HSE run on c-Si, substitutional selenium neighboring a monovacancy, charge -1, spin 1/2, about Cs symmetry, nucleus: Si with 4 Si at 2.36 to 2.40 Å, 4.12 Å from the atom with the most spin, mean of 2 alike (remark: sensitive to the k-mesh; rough, as it's sensitive to the k-mesh; the isotropic part lacks core polarization) finished: ²⁹Si A-tensor principal component of least magnitude = -27.0 MHz, median-magnitude eigenvalue of A(²⁹Si) = -28.0 MHz, largest-magnitude principal component of A(²⁹Si) = -39.4 MHz